V(Mg) in periclase (MgO) (charge -1, spin 1/2, about C4v symmetry, nucleus: Mg with 6 O at 2.02 to 2.15 Å, 2.15 Å from the atom with the most spin, mean of 4 alike) was studied in DD-PBE0 on HSE06 geometries (remark: HSE06, which gave the structure, may spread the hole too far; the isotropic part lacks core polarization), where its isotropic HFCC of magnesium-25 equals 2.06 MHz and its magnesium-25 anisotropic HFCC b defined by A∥ = a_iso + 2b equals -0.25 MHz.